Simulation summary

a-Ga$_2$O$_3$, Ga atom (bonded to 4 O at 1.77 to 2.00 Å), defect-free, quenched sample 1 by HSE06 on r²SCAN geometries (remark: such values missed their lab check; a learned potential made the glass; the sign means little, as η is near 1) => C_Q(⁷¹Ga) 31.3 MHz
InGaZnO$_4$ quenched into the amorphous state at 270 K ps⁻¹, Ga atom (neighbours O at 1.81, 1.84 and 1.94 Å; H at 1.54 Å; nearest metal In at 2.94 Å; 1.54 Å from the defect) at an O vacancy holding one H (charge -1; as H on metal; the missing O was bonded to 2 In and 1 Ga; nearest metals In at 1.8 Å, Ga at 2.1 Å, In at 2.4 Å, In at 3.5 Å and Ga at 3.5 Å) by r2SCAN (remark: such values missed their lab check; a learned potential made the glass; it may ionize in a larger cell; metals trap two of the electrons, and in HSE06 such forms are almost never as stable as charge +1) => C_Q(⁷¹Ga) 33.9 MHz, electric-field-gradient (EFG) asymmetry η 0.81
amorphous multicomponent oxide with In, Ga and Zn cations in a mole ratio of 1:2:1, Ga atom (neighbours O at 1.84, 1.86, 1.97 and 2.06 Å; H at 1.66 Å; nearest metal In at 3.20 Å; 1.66 Å from the defect) at an O vacancy holding one H (charge -1; as H on metal; the missing O was bonded to 1 In, 2 Ga and 1 Zn; nearest metals Ga at 1.8 Å, In at 2.0 Å, In at 2.2 Å, Zn at 2.5 Å and In at 3.2 Å) by HSE06 on r²SCAN geometries (remark: such values missed their lab check; a learned potential made the glass; the structure isn't a minimum in HSE06; metals trap two of the electrons, and in HSE06 such forms are almost never as stable as charge +1; the sign means little, as η is near 1) => C_Q(⁷¹Ga) 19.8 MHz, electric-field-gradient (EFG) asymmetry η 0.92
amorphous indium-gallium oxide (1:5 In:Ga), Ga atom (bonded to 4 O; to 6 O without the defect; 2.07 Å from the defect) at an O vacancy (charge 0; the missing O was bonded to 2 In and 2 Ga; nearest metals In at 2.0 Å, In at 2.0 Å, Ga at 2.1 Å, Ga at 2.5 Å and Ga at 3.1 Å) by LAK on r²SCAN geometries (remark: such values missed their lab check; a learned potential made the glass) => C_Q(⁷¹Ga) 29.2 MHz
amorphous indium-gallium oxide (1:1 In:Ga), Ga atom (bonded to 4 O; 3.91 Å from the defect) at an O vacancy holding two H (charge +2; as one H on metal and a hydroxyl; the missing O was bonded to 1 In and 2 Ga; nearest metals Ga at 1.8 Å, Ga at 1.9 Å, In at 2.4 Å, Ga at 3.4 Å and In at 3.8 Å) by LAK on r²SCAN geometries (remark: such values missed their lab check; a learned potential made the glass) => C_Q(⁷¹Ga) 24.9 MHz
amorphous In-Ga-Zn oxide (In:Ga:Zn = 2:2:1), Ga atom (bonded to 4 O; 3.17 Å from the defect) at interstitial H (charge -1; as H on metal; nearest metals Ga at 1.7 Å, Zn at 1.8 Å, Zn at 2.7 Å, Ga at 3.0 Å and Ga at 3.1 Å) by r2SCAN (remark: such values missed their lab check; a learned potential made the glass; usually not the lowest form at this charge) => C_Q(⁷¹Ga) -14.8 MHz, electric-field-gradient (EFG) asymmetry η 0.60
amorphous gallium-zinc oxide (5:1 Ga:Zn), Ga atom (bonded to 5 O; 3.87 Å from the defect) at an O vacancy holding one H (charge +1; as H on metal; the missing O was bonded to 2 Ga and 1 Zn; nearest metals Ga at 1.9 Å, Ga at 2.0 Å, Ga at 3.2 Å, Ga at 3.3 Å and Zn at 3.5 Å) by LAK on r²SCAN geometries (remark: such values missed their lab check; a learned potential made the glass) => C_Q(⁷¹Ga) 8.0 MHz
amorphous multicomponent oxide with In, Ga and Zn cations in a mole ratio of 2:1:1, Ga atom (bonded to 4 O; 3.76 Å from the defect) at interstitial H (charge -1; as H on metal; nearest metals Zn at 1.5 Å, Ga at 2.1 Å, In at 2.6 Å, In at 3.2 Å and Ga at 3.5 Å) by HSE06 on r²SCAN geometries (remark: such values missed their lab check; a learned potential made the glass; usually not the lowest form at this charge) => C_Q(⁷¹Ga) 19.7 MHz
amorphous multicomponent oxide with In, Ga and Zn cations in a mole ratio of 1:3:2, Ga atom (bonded to 5 O; 3.32 Å from the defect) at interstitial H (charge -1; as a hydroxyl; nearest metals Zn at 2.6 Å, Ga at 2.6 Å, Ga at 2.7 Å, In at 3.3 Å and In at 3.3 Å) by LAK on r²SCAN geometries (remark: such values missed their lab check; a learned potential made the glass; metals trap two of the electrons, and in HSE06 such forms are almost never as stable as charge +1) => C_Q(⁷¹Ga) 23.2 MHz